DFT results

At the r2SCAN+rVV10 level, triclinic Ir2Nb3Se10 in No. 2 shows an average Bader volume per Ir atom of 17.1 Å3, an average Bader volume per Nb atom of 13.1 Å3 and an average Bader volume per Se atom of 25.8 Å3.
According to r2SCAN+rVV10, K2NaCdCl5 in Cmc21 has an average Bader volume per K atom of 21.0 Å3, an average Bader volume per Na atom of 9.5 Å3, an average Bader volume per Cd atom of 16.4 Å3 and an average Bader volume per Cl atom of 33.8 Å3.
At the r2SCAN+rVV10 level, Na2CeI6 in R-3 shows an average Bader volume per Na atom of 10.0 Å3, an average Bader volume per Ce atom of 20.3 Å3 and an average Bader volume per I atom of 52.2 Å3.
At the r2SCAN level, orthorhombic MnAg2GeS4 in No. 33 shows an average Bader volume per Ag atom of 21.9 Å3, an average Bader volume per Mn atom of 14.2 Å3, an average Bader volume per Ge atom of 13.0 Å3 and an average Bader volume per S atom of 26.5 Å3.
At the r2SCAN level, hexagonal Zn3Pt2RhZr3 in No. 189 shows an average Bader volume per Zr atom of 13.7 Å3, an average Bader volume per Rh atom of 20.3 Å3, an average Bader volume per Pt atom of 24.1 Å3 and an average Bader volume per Zn atom of 14.7 Å3.
At the r2SCAN level, hexagonal Nb4InC2Bi in No. 187 shows an average Bader volume per Nb atom of 14.2 Å3, an average Bader volume per In atom of 24.3 Å3, an average Bader volume per C atom of 11.9 Å3 and an average Bader volume per Bi atom of 25.6 Å3.
According to r2SCAN+rVV10, monoclinic C7H6O4S in No. 14 has an average Bader volume per C atom of 8.3 Å3, an average Bader volume per H atom of 5.2 Å3, an average Bader volume per O atom of 17.0 Å3 and an average Bader volume per S atom of 23.6 Å3.
At the r2SCAN+rVV10 level, orthorhombic Bi4SnCa3 in No. 31 shows an average Bader volume per Ca atom of 15.5 Å3, an average Bader volume per Sn atom of 31.9 Å3 and an average Bader volume per Bi atom of 40.9 Å3.